According to HSE12, a substitutional Ag dopant (site 1 of 3) in open-framework Si (Si24) (space group #63) (x_Ag = 2.78%) (remark: doubtful: a hybrid seldom loses a moment, so this one has probably kept a false state from its start) has a computed widest gap near the Fermi level of 0.241 eV, a computed gap between filled and empty levels of 0.000 eV, a net spin moment of the cell of 0.000 μB and a largest spin moment on one atom of 0.002 μB. As measured, undoped Si (Si24, Cmcm) has a band gap of 1.35 eV (quasi-direct). According to DFT-PBEsol, a (100) slab of CdCoOS (approximately 11 Å thick, indexed in the ordered unit cell, with Zn on the outermost Cd sites) (remark: doubtful: the cells may differ in a second way, such as a distortion that only some of them made, so their differences needn't come from the stated change) has a density of states within about 0.2 eV of the Fermi level of 0.518 states/eV per atom, a spin polarisation near the Fermi level of -66.14 % and a largest spin moment on one atom of 2.174 μB. At the DFT (LDA) level, the Ca-Zr-Zn compound CaZr₂Zn₆ (space group #191) shows a density of states within about 0.4 eV of the Fermi level of 0.668 states/eV per atom. According to DFT-r2SCAN, a (001)-oriented surface of cadmium tin selenide (CdSn₄Se₅) (space group #139) (slab thickness = 14.7 Å) has a work function of 4.25 eV. According to DFT-HSE06, a (010)-oriented surface of magnesium zirconium oxide (Mg₂ZrO₄) (space group #12) (slab thickness = 8.3 Å) has a computed smallest direct gap of 3.384 eV. At the DFT-r2SCAN level, a Sc-on-Zr substitution (site 1 of 3) in hafnium zirconium nitride (HfZr₅N₆) (space group #187) (on 1 of 20 sublattice sites) shows a density of states within about 0.4 eV of the Fermi level of 0.247 states/eV per atom. According to optB88-vdW, a neutral Au interstitial in Sr2Au2Ge3 (space group P21/m) (28-atom cell, from the pure elements) (remark: doubtful: it includes the strain energy of another functional's geometry) has a formation energy of 1.17 eV. According to r²SCAN+rVV10, a (101̄0)-oriented surface of Ti-Ta-Al compound TiTaAl (space group #194) (slab thickness = 7.9 Å) has a work function of 4.02 eV.